Calculated properties

tetragonal MgTiNi2Sb2 (space group No. 115) by PBE → V/N 18.1 Å3/atom
hexagonal LaSeCl (space group No. 189) by PBE → calculated energy gap 1.45 eV
rhombohedral AuScO2 (space group No. 166) by r2SCAN → V/N 13.8 Å3/atom
hexagonal Zr6MnBi2 (space group No. 189) by r2SCAN → calculated energy gap 0.00 eV
orthorhombic TiCuB (space group No. 63) by PBE → E_form -0.61 eV per atom
monoclinic K3AcBr6 (space group No. 12) by r2SCAN0 → total magnetic moment per atom 0.00 μ_B/atom
Hg2TeI2 (space group Cc) by r2SCAN with spin-orbit coupling → spin splitting at the top of the valence band with the r2SCAN meta-GGA 17 meV, αR (VBM, r2SCAN) 0.36 eV Å, fraction of the valence-band-edge spin texture along a single axis (r2SCAN) 95 %, CB-edge spin splitting Δc from r2SCAN 4 meV, r2SCAN Rashba coefficient αR at the CBM 0.25 eV Å
monoclinic KBaNbO4 (space group No. 12), compare: mixture by RPBE → GGA-RPBE atomic volume 20.24 Å3/atom, formation energy computed using the RPBE functional -2.548 eV per atom
tetragonal LuYO2I2 (space group No. 99) by rev-vdW-DF2 → density ρ 6.58 g/cm^3
hexagonal NbMn6Ge6 (space group No. 191) by r2SCAN → V/N 13.9 Å3/atom
rhombohedral Rb3WO3F3 (space group No. 146) by r2SCAN+rVV10 → V/N 18.5 Å3/atom
cubic Cs2AgRhCl6 (space group No. 225) by r2SCAN+rVV10 → smallest principal value of the conduction-band effective mass tensor 0.47 m_0, largest principal value of the conduction-band effective mass tensor 0.47 m_0, conduction-band density of states effective mass 0.98 m_0, interband spacing to the next-higher band at the electron band edge 1.87 eV, minimum energy separation to the next conduction band for states near the CBM 1.66 eV, absolute CBM offset between spin channels 0.00 eV
SrCa2TeO6 (space group Pc) by r2SCAN → total magnetic moment per atom 0.00 μ_B/atom
KBCl4 (space group I-42m) by PBE → density ρ 1.79 g/cm^3, cohesive energy of the solid 3.52 eV per atom
Ni(NH3)2Cl2 (space group C2/m) by HSE06+D3 → calculated smallest direct gap 4.37 eV, density ρ 2.39 g/cm^3
orthorhombic ReP2 (space group No. 58), nonmagnetic calculation by PBE → density ρ 8.93 g/cm^3, cohesive energy of the solid 5.25 eV per atom, density of states at the Fermi energy 0.45 per eV per atom [expt.: ReP2 (cubic): density 8.83 g/cm³]
layered trirutile LiNbMoO6 by r2SCAN → V/N 11.2 Å3/atom
cubic Dy2PtAu3In2 (space group No. 224) by PBE → G 19.6 GPa, Young's modulus 55 GPa
tetragonal SrB2C2 (space group No. 140), nonmagnetic calculation by r2SCAN → V/N 11.9 Å3/atom
YbPb (space group P4/mmm) by r2SCAN → total magnetic moment per atom 0.00 μ_B/atom
La3EuO4Se2 (space group Pm) by r2SCAN (remark: the magnetic order is undecided) → maximum atomic magnetic moment μ_max 6.10 μ_B, magnetization 0.34 T, Fermi-level spin polarization magnitude 83 %, lowest energy among non-FM spin configurations, referenced to FM 1 meV per magnetic atom
triclinic Pd2BrCl3 (space group No. 2) by HSE06 → calculated smallest direct gap 2.14 eV
Nb2VAl (space group P42/mmc) by r2SCAN → maximum atomic magnetic moment μ_max 1.59 μ_B, magnetization 0.00 T, Fermi-level spin polarization magnitude 0.0 %, lowest energy among non-FM spin configurations, referenced to FM -32 meV per magnetic atom
orthorhombic LuCoNi2B2 (space group No. 65) by r2SCAN → G 134.6 GPa, Young's modulus 335 GPa